Simulation summary

Calculations on an individual Ti atom on the (211) surface of Mo with transition-state theory on PBEsol with r2SCAN+rVV10's prefactor (remark: the same calculation in r2SCAN+rVV10 missed its lab check on barriers) yield a hop frequency per pathway in the second easiest direction at 25 °C of 1.1e-25 s⁻¹, a hop frequency per pathway in the second easiest direction at 100 °C of 4.1e-18 s⁻¹, a hop frequency per pathway in the second easiest direction at 250 °C of 1.8e-09 s⁻¹ and a hop frequency per pathway in the second easiest direction at 400 °C of 0.00011 s⁻¹.